[ωB97X-D3(BJ)] gas-phase ligand-exchange reaction RhHCl2 + BH3 → RhH2Cl + BH2Cl: r(Rh–Cl) of the reacting bond in the first reactant = 2.19 Å, Mayer bond order (MBO) of the reactive Rh–Cl bond in the first reactant = 1.07, Rh partial charge in the first reactant (Hirshfeld scheme) = 0.44 e, r(B-H) for the reacting bond of reactant 2 = 1.20 Å, MBO(B–H) for the reacting bond in the second reactant = 0.98, B Hirshfeld charge (reactant 2) = 0.18 e